Formula	System	Method	Remark	Transition level above valence band of amorphous HfO2 (+5/+4) [eV]	Transition level above valence band of amorphous HfO2 (+4/+3) [eV]
O-site N near the a-HfO2/a-SiO2 interface	distance to interface 1 = 1.3 Å, in a-HfO2, Hf coordination number 3	TASK	one site in one model; a metastable level in HSE06; a nearby site is lower; a lower state of another sort isn't counted; includes a wider rearrangement of the stack; not converged with the cell's size; an unsure charge correction; the same calculation in HSE06 missed its lab check	1.51	0.60